{"formula": "In2TeSe4", "sg": "I4/m", "case": "(101) surface", "xc": "r2SCAN+rVV10", "surface energy [J/m²]": 0.46}
{"formula": "MgTi3N", "sg": "Pm-3m", "case": "(211) surface", "xc": "r²SCAN", "surface energy [J/m²]": 2.26}
{"formula": "manganese orthoarsenate (Mn3(AsO4)2)", "sg": "P4332", "case": "(210) surface plane", "xc": "r²SCAN", "remark": "may be polar", "surface energy [J/m²]": 0.68}
{"formula": "Sr10O(AsO4)6", "sg": "P-6", "case": "(10-11) surface plane", "xc": "r²SCAN", "surface energy [J/m²]": 0.75}
{"formula": "Hf3SnN2", "sg": "P63/mmc", "case": "(10-12) surface plane", "xc": "r²SCAN", "surface energy [J/m²]": 1.58}
{"formula": "MgGaAl2", "sg": "P4/mmm", "case": "(113) surface", "xc": "r²SCAN", "surface energy [J/m²]": 0.78}
{"formula": "LaScGe", "sg": "I4/mmm", "case": "(001) surface plane", "xc": "PBEsol", "surface energy [J/m²]": 0.66}
{"formula": "Pd6Ga2B", "sg": "Fm-3m", "case": "(111) surface plane", "xc": "PBEsol", "surface energy [J/m²]": 1.41}
{"formula": "BaNbO3", "sg": "Cmcm", "case": "(010) surface plane", "xc": "r2SCAN+rVV10", "surface energy [J/m²]": 0.63}
{"formula": "Pt2CuB", "sg": "P63/mmc", "case": "(10-10) surface", "xc": "r²SCAN", "surface energy [J/m²]": 1.31}
{"formula": "AlSiTe", "sg": "R-3m", "case": "(0001) surface plane", "xc": "r2SCAN+rVV10", "surface energy [J/m²]": 0.12}
{"formula": "ZnBeSi2N4", "sg": "I-4", "case": "(102) surface plane", "xc": "r²SCAN", "surface energy [J/m²]": 2.51}
{"formula": "Cs8PdI6", "sg": "I4/mmm", "case": "(114) surface plane", "xc": "r2SCAN+rVV10", "surface energy [J/m²]": 0.22}
{"formula": "sulfur(VI) oxide (SO3)", "sg": "P212121", "case": "(001) surface plane", "xc": "r²SCAN", "surface energy [J/m²]": 0.03}
{"formula": "Ba2PbTiO6", "sg": "Fm-3m", "case": "(210) surface", "xc": "r2SCAN+rVV10", "surface energy [J/m²]": 1.23}
{"formula": "Ca3IrO6", "sg": "R-3", "case": "(11-20) surface plane", "xc": "r²SCAN", "remark": "perhaps lowered by a distortion", "surface energy [J/m²]": 1.42}
{"formula": "LiNbSeS", "sg": "P63mc", "case": "(10-13) surface plane", "xc": "r2SCAN+rVV10", "remark": "may be polar", "surface energy [J/m²]": 1.37}
{"formula": "KBiTe2", "sg": "R-3m", "case": "(10-14) surface", "xc": "r2SCAN+rVV10", "surface energy [J/m²]": 0.30}
{"formula": "La2Pt2O7", "sg": "Fd-3m", "case": "(331) surface plane", "xc": "PBEsol", "remark": "may be polar", "surface energy [J/m²]": 1.20}
{"formula": "La6NiW2O13Cl5", "sg": "P-1", "case": "(1-10) surface plane", "xc": "r2SCAN+rVV10", "surface energy [J/m²]": 0.78}
{"formula": "GaAsO3", "sg": "C2/c", "case": "(111) surface plane, different surface termination", "xc": "r2SCAN+rVV10", "surface energy [J/m²]": 0.82}
{"formula": "C16H19", "sg": "P-1", "case": "(001) surface", "xc": "r2SCAN+rVV10", "surface energy [J/m²]": 0.05}
{"formula": "La3Sb3N", "sg": "C2/m", "case": "(11-1) surface plane", "xc": "r2SCAN+rVV10", "surface energy [J/m²]": 0.59}
{"formula": "Ni6IrZn3Ga2", "sg": "P1", "case": "(201) surface plane, non-spin-polarized", "xc": "r²SCAN", "surface energy [J/m²]": 1.74}